Computed values

CH2CH2NCH2 surface species on a Ni2Al3(10-11) slab with aluminum termination | r²SCAN+rVV10//rev-vdW-DF2 (remark: the same calculation in rev-vdW-DF2 missed its lab check) | formation energy w.r.t. CH4(g) + NH3(g) + H2(g): 1.97 eV
HCO on N(CH3)2-precovered Mo(110) (2.7 N(CH3)2/nm²), 1.12 nm² cell | r²SCAN+rVV10//rev-vdW-DF2 (remark: the same calculation in rev-vdW-DF2 missed its lab check on clean surfaces) | formation energy w.r.t. CH4(g) + H2O(g) + H2(g): 0.22 eV | E_ads − E_ads(clean surface), positive if weaker: -0.03 eV
oxygen interstitial close to the amorphous SiO2/amorphous InGaZnO4 interface, 1.8 Å into the amorphous InGaZnO4 from interface 1, bonded to 1 In + 1 Si + 1 Zn at charge +2, bonded to 1 In + 1 Si + 1 Zn at charge -2, Fermi level at the VBM of amorphous InGaZnO4, against O2 molecules | HISS (remark: one site in one model; the defect moves or rebonds away from this site; not converged with the cell's size; not checked against measurements) | formation energy, charge state +1: -1.30 eV | formation energy, charge state 0: 0.92 eV
Cu(CF2C(O)CHC(CF3)O)(cod) adsorbed on Al/Cu-terminated η2-CuAl(001) (axes b < c < a), cod: 1,5-cyclooctadiene | r²SCAN+rVV10//rev-vdW-DF2 (remark: the same calculation in rev-vdW-DF2 missed its lab check) | formation energy with Cu(s), CH4(g), H2O(g), HF(g) and H2(g) as reference species: 16.40 eV
interstitial C near the interface of Al2O3 on 4H-SiC(0001), 1.7 Å into the amorphous Al2O3 from interface 2, the C face, (000-1), of 4H-SiC against Al2O3, bonded to 1 Al + 2 O at charge 0, bonded to 2 Al + 1 O at charge -4, Fermi level at the VBM of 4H-SiC, against graphite | HISS (remark: one site in one model; includes a wider rearrangement of the stack; not converged with the cell's size; not checked against measurements) | formation energy, charge state 0: 2.49 eV
atomic O on acac-precovered Ir(211) (1.6 acac/nm²), 1.82 nm² cell, acac: acetylacetonate | r²SCAN+rVV10//rev-vdW-DF2 (remark: the same calculation in rev-vdW-DF2 missed its lab check on clean surfaces; the layer has a lower arrangement that the search missed; the search may have missed a lower arrangement of the layer) | reaction energy of formation from gaseous H2O and gaseous H2: -0.14 eV